With r²SCAN, we obtain for monoclinic TiNb2C3 [No. 12] a bulk modulus of 296 GPa.
With r²SCAN+rVV10, we obtain for CsKSe3 [Cmc21] a bulk modulus of 18 GPa.
Calculations on orthorhombic Sr2CaRh [No. 63] with LDA yield a bulk modulus of 25 GPa.
With r²SCAN+U, we obtain for Rb4Ni3F10 [I4/mmm] a bulk modulus of 63 GPa.